Simulation summary

When Nb substituting for Ti in TiTaCr4 (space group F-43m) (1 in 4) is calculated with HSE06, the substitution energy E_sub is 0.3 eV.
When the (010) surface of Sc6Zn5Sn (space group Cmmm) (7.1 Å thick layer) is calculated with HSE06, the calculated band gap is 0.0 eV.
We ran BLYP on the (110) surface of V3Mn (space group Fm-3m) (4.1 Å thick layer) and found that its work function φ is 3.7 eV.
When the (10-11) surface of RuCo6 (space group R-3) (12.4 Å thick layer) is calculated with GAM (remark: doubtful: it includes the strain energy of another functional's geometry), the surface energy per unit area is 2.7 J/m².
When Hg(Ag) (site 1 of 2) in Ag3BiSe4 (space group I-42m) (site fraction 1/12) is calculated with PBEsol, the substitution energy E_sub is -0.4 eV.
When Sb substituting for Zn in chalcopyrite ZnSiP2 (space group I-42d) (1 in 10) is calculated with HSE06 (remark: doubtful), the total spin magnetic moment of the cell is 0.000 μB and the maximum site-projected spin moment is 0.000 μB.
When neutral v(B) (site 1 of 2) in Ba2YbB2O6Cl (space group P2_1/m) (simulation box of 48 atoms) is calculated with r2SCAN, the mean outward NN displacement Δr around the defect is -0.028 Å and the greatest distance moved by any host atom is 0.587 Å.
We ran r2SCAN on Cu(Co) in Mn2CoGa (space group F-43m) (site fraction 1/8) and found that its substitution energy E_sub is 0.2 eV.
We ran PBEsol on Sn(As) (site 2 of 2) in Ti3Ni4As4 (space group I-42m) (site fraction 1/12) (remark: doubtful: the moment doesn't fit the electron count, so bands are partly filled on this k-mesh) and found that its calculated widest band gap in the vicinity of the Fermi level is 0.582 eV and its calculated E_gap (HOMO-LUMO) is 0.000 eV.
When SrLaCoH6 (space group F-43m) is calculated with HSE06 (remark: doubtful), the maximum site-projected spin moment is 1.434 μB.
When Ge(Bi) in Mg2BiPO6 (space group Cmcm) (site fraction 1/4) is calculated with PBEsol, the calculated E_gap (HOMO-LUMO) is 0.915 eV.
We ran HISS on neutral Pd(i) in potassium hexafluoropalladate(IV) (space group P-3m1) (simulation box of 27 atoms) (remark: doubtful) and found that its calculated widest band gap in the vicinity of the Fermi level is 2.442 eV.
We ran HSE06 on a (0001) film of Co2Si3 (about 9 Å thick, with Ge for the outermost Si) and found that its work function φ is 4.8 eV.
When neutral v(Mo) (next to 12 Fe, 3 Mo and 1 Sc) in ScMo3Fe8 (space group P3m1) (36-atom supercell, referenced to the pure elements) is calculated with r2SCAN+rVV10 (remark: doubtful), the energy of formation is 3.4 eV.
When neutral v(C) (site 1 of 2) in Zr8In2C3N3 (space group P-3m1) (simulation box of 48 atoms) is calculated with r2SCAN+SOC, the DOS near EF (about ±0.4 eV) is 0.314 states/eV per atom.
We ran HSE06 on TlKS (space group Pnma) and found that its strong-absorption onset (α = 10 μm⁻¹) is 3.064 eV, its reflectance at 589 nm is 20.29 %, its n(589 nm) is 2.639, its extinction coefficient at 589 nm is 0.010, its n(193 nm) is 1.019 and its extinction coefficient at 193 nm is 1.681.